| Crystal | Symmetry | Method | Result |
|---|---|---|---|
| NbO4Tl3 | No. 147 | r2SCAN | volumetric mass density 6.52 g/cm3; energy relative to the most stable decomposition products 10 meV per atom; atomization energy per atom 4.71 eV per atom |
| Bi2HgTe4 | No. 166 | optB88-vdW | net magnetic moment μ 0.0 μB per atom |
| Cu3Rh8Sn4Ti | No. 221 | r2SCAN | net magnetic moment μ 0.0 μB per atom |
| Hf2ReRh | Fm-3m | PBEsol | ρ(300 K) 9 micro-ohm cm |